First-principles data

DFT-r2SCAN gives rhombohedral K3OF [R3c, #161] a volumetric mass density of 2.22 g/cc, a decomposition energy ΔE_d (compound minus competing phases) of 50 meV atom⁻¹ and a cohesive energy E_c of 3.08 eV atom⁻¹.
r²SCAN+rVV10 predicts that orthorhombic CsMn2PO [Cmcm, #63] has a volumetric mass density of 4.40 g/cc, a decomposition energy ΔE_d (compound minus competing phases) of 86 meV atom⁻¹ and a cohesive energy E_c of 3.98 eV atom⁻¹.
DFT-r2SCAN predicts that orthorhombic zirconium hydride ZrH [Pnma, #62] has a volumetric mass density of 5.87 g/cc, a decomposition energy ΔE_d (compound minus competing phases) of 131 meV atom⁻¹, a cohesive energy E_c of 4.37 eV atom⁻¹ and a DOS at E_F of 0.65 per eV per atom.
DFT-r2SCAN gives triclinic silver zirconium fluoride AgZrF6 [P-1, #2] a volumetric mass density of 4.21 g/cc, a decomposition energy ΔE_d (compound minus competing phases) of 70 meV atom⁻¹ and a cohesive energy E_c of 4.69 eV atom⁻¹.
r²SCAN+rVV10 gives CsScTiO4 [P21/m] a volumetric mass density of 4.19 g/cc, a decomposition energy ΔE_d (compound minus competing phases) of 44 meV atom⁻¹ and a cohesive energy E_c of 6.30 eV atom⁻¹.
r²SCAN+U predicts that tetragonal potassium barium cobalt oxide K2BaCoO4 [I-42m, #121] has a volumetric mass density of 3.87 g/cc.
DFT-r2SCAN predicts that orthorhombic BeCoSiO4 [I2_12_12_1, #24] has a volumetric mass density of 3.99 g/cc, a decomposition energy ΔE_d (compound minus competing phases) of 98 meV atom⁻¹ and a cohesive energy E_c of 5.90 eV atom⁻¹.
r²SCAN+U gives monoclinic Ca2FeGaO5F [Cc, #9] a volumetric mass density of 4.60 g/cc.
DFT-r2SCAN predicts that hexagonal Th-Co-Ni compound ThCo4Ni [P-6m2, #187] has a volumetric mass density of 10.40 g/cc, a decomposition energy ΔE_d (compound minus competing phases) of 56 meV atom⁻¹, a cohesive energy E_c of 5.01 eV atom⁻¹ and a DOS at E_F of 1.04 per eV per atom.
DFT-r2SCAN predicts that Mg6Ni3Ru [R32] has a volumetric mass density of 4.44 g/cc, a decomposition energy ΔE_d (compound minus competing phases) of 109 meV atom⁻¹, a cohesive energy E_c of 3.08 eV atom⁻¹ and a DOS at E_F of 0.61 per eV per atom.
r²SCAN+rVV10 gives monoclinic Te2Se [C2, #5] a volumetric mass density of 5.90 g/cc, a decomposition energy ΔE_d (compound minus competing phases) of -9 meV atom⁻¹ and a cohesive energy E_c of 2.59 eV atom⁻¹.
r²SCAN+rVV10 gives monoclinic rubidium copper manganese fluoride RbCuMnF6 [C2/c, #15] a volumetric mass density of 3.97 g/cc, a decomposition energy ΔE_d (compound minus competing phases) of 16 meV atom⁻¹ and a cohesive energy E_c of 4.15 eV atom⁻¹.